Computed values

Compound & System & Functional & Remark & Reaction energy of the ligand's uptake [eV] \\
\hline
fluorinated α-phase Al2O3(0001) with 10.2 F per square nanometre & reaction Al(CH3)* + F* + CH4(g) → Al(CH3)2* + HF(g) at a top Al atom (originally bonded to 3 F and 3 O), 1.37 nm² cell of a rebuilt version of the surface & r2SCAN+rVV10 & not checked against measurements; a state may be metastable; the starting site has a lower form; the surface has many rebuilt forms, and lower ones may exist & 3.20 \\
α-AlF3(01-12) + 1 AlF3 & reaction Al(HCOO)2* + F* + HCOOH(g) → Al(HCOO)3* + HF(g) at the added Al atom (originally bonded to 5 F), cell area 1.92 nm² & r2SCAN+rVV10 & not checked against measurements; a state may be metastable & 0.32 \\
a-HfO2 surface, F surface density 6.7 nm⁻² & reaction HfH3* + F* + H2(g) → HfH4* + HF(g) at a top Hf atom (originally bonded to 5 F and 1 O), cell area 1.19 nm² & r2SCAN+rVV10 & not checked against measurements; one patch of a glass that a learned potential made; the surface is metastable, as it has a lower form & 2.24 \\